formula  space group  case  theory  lowest optical phonon at the zone centre (negative if imaginary) [cm⁻¹]
cubic Au1 Li2 Sn1  F-43m  at 5 GPa  r2SCAN+SOC  133.8
trigonal C6 Pb1 Si5  P3m1  -  GFN1-xTB (tight binding)  70.69
cubic ordered Nb0.5Ta0.5Co2  F-43m  -  SevenNet-0 (machine-learned potential)  56.95
CuBiH4  R-3m  -  PET-MAD-S 1.6 (machine-learned potential)  -292.3
L12 Fe3Ge  -  -  PBEsol  172.2
Fe6Co5Ni  Pmmm  -  MACE-MPA-0 (machine-learned potential)  124.1
hexagonal Bi1 Na6 P1  P-6m2  -  PBE  51.46
rhombohedral Ir1 Pb1  R-3m  -  PET-OMAD-S (machine-learned potential)  101.0
WNbCuAl5  P4/mmm  -  SevenNet-l3i5 (machine-learned potential)  67.02
La2IrCuSb4  P-4m2  -  PET-OMat-S (machine-learned potential)  -31.45
trigonal C2 Ge1 Pb3  P3m1  -  PET-OMAD-S (machine-learned potential)  30.31
tetragonal Al2 O6 Sr1 Zr1  I-42m  -  MACE-MPA-0+D3(BJ) (machine-learned potential)  -237.3
Cu3IBr2  P-3m1  -  r2SCAN  -47.72
3R-InSe  -  at 4.5 GPa  PET-OMAD-S+D3(BJ) (machine-learned potential)  49.12
Mg5Cd2O7  R-3m  -  MACE-MPA-0 (machine-learned potential)  59.20
trigonal As2 Mg4 O9  P-3c1  -  PBE  88.49